Calculated properties

| Compound | Case | Method | Remark | Distance from the Ni solute to the nearest Rh atom [Å] | Bader charge of the Ni solute [e] |
|---|---|---|---|---|---|
| Ni segregant at the O-terminated Rh(111)/SiO$_2$(0001) coincidence interface (SiO$_2$ as α-quartz) | energetically preferred site, 0.81 nm² of interface per solute atom, 13:4 surface cells matched at 13.9°, mismatch strain of -1.5% and -1.5% taken up by SiO$_2$ | DFT-r2SCAN | an idealized interface, with no sites tried inside the SiO2 | 2.42 | 1.06 |